Simulation summary

Sr3Ir2O9 (space group R-3m) by r2SCAN+rVV10 -> magnetization M 0.00 μB per atom
orthorhombic Rb5Fe3Cl12 (space group Fmm2, orthorhombic) by r2SCAN+U+rVV10 -> magnetization M 0.00 μB per atom
rhombohedral AlSbO3 (space group R-3, rhombohedral) by optB86b-vdW -> magnetization M 0.00 μB per atom
tetragonal BaNdCr2O6 (space group P4/mmm, tetragonal) by DFT (PBE) (remark: 4f moments left out) -> magnetization M 0.00 μB per atom